HSE06 hybrid DFT gives an interstitial Co atom (Co_i) in monoclinic hafnium(IV) oxide (space group P21/c) (M_tot = 2 μ_B at q = +1, M_tot = 1 μ_B at q = 0, metastable state at q = +1) (remark: such barriers missed their lab check, and real ones can be far lower) a classical capture barrier from the configuration-coordinate curves (electron capture at charge +1) of 0.00 eV and a Marcus capture barrier (electron capture at charge +1) of 0.00 eV.

r2SCAN meta-GGA gives substitutional Al on the Zr site (AlZr) in monoclinic zirconium(IV) oxide (space group P21/c) (spin-polarized, total moment 1 μB at charge state 0 and 0 μB at charge state -1) (remark: the same atoms are lower as another defect; the host also self-traps holes; from an extrapolated curve; such barriers missed their lab check, and real ones can be far lower) a classical capture barrier from the configuration-coordinate curves (hole capture at charge -1) of 0.07 eV and a Marcus capture barrier (hole capture at charge -1) of 0.11 eV.

HISS gives substitutional Zn on the Si site (ZnSi) in beta-trisilicon tetranitride (spin-polarized, total moment 1 μB at charge state +1 and 2 μB at charge state 0) (remark: the spin is unsure; a lower electronic state was found; one vibration describes it poorly; the carrier changes its orbital on the way; such barriers missed their lab check, and real ones can be far lower) a classical capture barrier from the configuration-coordinate curves (electron capture at charge +1) of 1.32 eV.

HSE06 hybrid DFT predicts that a carbon divacancy (VC–VC) in 4H-carborundum (space group P63mc) (hk configuration on C sites, total magnetic moment 0 μ_B for q = +2 and 1 μ_B for q = +1) (remark: from an extrapolated curve; such barriers missed their lab check, and real ones can be far lower) has a classical capture barrier from the configuration-coordinate curves (electron capture at charge +2) of 0.83 eV.

HISS predicts that an interstitial Au atom (Au_i) in quartz (silicon(IV) oxide) (space group P3221) (spin-polarized, total moment 0 μB at charge state +1 and 1 μB at charge state 0) (remark: one charge is never the lowest (negative U); from an extrapolated curve; such barriers missed their lab check, and real ones can be far lower) has a classical capture barrier from the configuration-coordinate curves (electron capture at charge +1) of 0.12 eV.

DD-r2SCAN predicts that substitutional Ge on the N site (GeN) in alpha-gallium mononitride (spin-polarized, total moment 1 μB at charge state 0 and 0 μB at charge state -1) (remark: from an extrapolated curve; such barriers missed their lab check, and real ones can be far lower) has a classical capture barrier from the configuration-coordinate curves (hole capture at charge -1) of 1.30 eV.

r2SCAN meta-GGA predicts that an interstitial H atom (H_i) in wurtzite aluminium nitride (M_tot = 0 μ_B at q = +1, M_tot = 1 μ_B at q = 0, metastable state at q = +1) (remark: one charge is never the lowest (negative U); the carrier changes its orbital on the way; one vibration describes it poorly; such barriers missed their lab check, and real ones can be far lower) has a classical capture barrier from the configuration-coordinate curves (hole capture at charge 0) of 0.00 eV.

r2SCAN meta-GGA gives substitutional Mg on the Ga site (MgGa) in beta-gallium sesquioxide (6-fold O-coordinated Ga site, mean distance 2.00 Å, total magnetic moment 1 μB for q = 0 and 0 μB for q = -1) (remark: the host also self-traps holes; this level is far from its measurements; from an extrapolated curve; such barriers missed their lab check, and real ones can be far lower) a classical capture barrier from the configuration-coordinate curves (hole capture at charge -1) of 0.02 eV and a Marcus capture barrier (hole capture at charge -1) of 0.02 eV.